Computed values

low-density amorphous InGaZnO₄ (5.53 g/cm³), O atom (neighbours Ga at 1.84 Å (which has 4 O), In at 2.09 Å (5 O), In at 2.10 Å (4 O)), quenched sample no. 3, free of defects
functional: LAK ΔSCF on r2SCAN geometries
remark: not checked against measurements; a learned potential made the glass
core-level O 1s binding-energy shift (relative to its element's mean in the defect-free film): 0.52 eV